Simulation summary

Within r²SCAN, tetragonal Ac2BiHO in I-4m2, no. 119 is found to have a percentage of solar radiation absorbed by an opaque slab of 66 %, a visible light transmission (VLT) through a 10 nm film of 37 %, a hyperbolic bandwidth of 0.00 eV and a mean interband ε″ (800–2500 nm) of 1.3.
Within r2SCAN+rVV10, RbLiSnSb2 in I-4m2 is found to have a percentage of solar radiation absorbed by an opaque slab of 66 %, a visible light transmission (VLT) through a 10 nm film of 46 %, a hyperbolic bandwidth of 0.00 eV and a mean interband ε″ (800–2500 nm) of 4.9.
ScNbS4 in C2/m was studied in r2SCAN+rVV10, where its percentage of solar radiation absorbed by an opaque slab equals 62 %, its visible light transmission (VLT) through a 10 nm film equals 35 %, its hyperbolic bandwidth equals 0.00 eV and its mean interband ε″ (800–2500 nm) equals 5.2.
cubic NaInGe in F-43m, no. 216 was studied in r²SCAN, where its percentage of solar radiation absorbed by an opaque slab equals 51 %, its visible light transmission (VLT) through a 10 nm film equals 31 % and its mean interband ε″ (800–2500 nm) equals 17.
Within r2SCAN+rVV10, tetragonal MgSnBi2 in I-42d, no. 122 is found to have a percentage of solar radiation absorbed by an opaque slab of 58 %, a visible light transmission (VLT) through a 10 nm film of 37 %, a hyperbolic bandwidth of 0.00 eV and a mean interband ε″ (800–2500 nm) of 11.
Within r2SCAN+rVV10, Sr2CuAuSb2 in P-6m2 is found to have a percentage of solar radiation absorbed by an opaque slab of 57 %, a visible light transmission (VLT) through a 10 nm film of 17 %, a hyperbolic bandwidth of 0.00 eV and a mean interband ε″ (800–2500 nm) of 4.2.
cubic Cr6RuSi in Pm-3, no. 200 was studied in r²SCAN, where its percentage of solar radiation absorbed by an opaque slab equals 38 %, its visible light transmission (VLT) through a 10 nm film equals 13 % and its mean interband ε″ (800–2500 nm) equals 59.
Within r2SCAN+rVV10, Sr2AgAuSb2 in P-6m2 is found to have a percentage of solar radiation absorbed by an opaque slab of 57 %, a visible light transmission (VLT) through a 10 nm film of 17 %, a hyperbolic bandwidth of 0.00 eV and a mean interband ε″ (800–2500 nm) of 5.3.